First-principles data

Compound; Symmetry; Functional; Bulk modulus [GPa]
SrCaF2; R-3m; PET-MAD-S 1.6 (machine-learned potential); 47
VRh2Ga; P4/mmm; DFT-PBEsol; 235
vanadium niobium carbide V₄NbC₄; I4/m, tetragonal; GFN1-xTB (tight binding); 188
W-Ru-Al compound WRu₄Al₃; Pmmm, orthorhombic; SevenNet-0 (machine-learned potential); 244
GaAlIn₂Te₂Se₂; P1, triclinic; DFT-PBEsol; 24
rubidium cadmium phosphide Rb₄CdP₂; R3̄m, rhombohedral; hybrid DFT (HSE06); 15
Ca3HgF8; Pm-3m; PET-MAD-S 1.6 (machine-learned potential); 88
barium palladium germanide Ba₂PdGe; R3m, rhombohedral; DFT-PBEsol; 16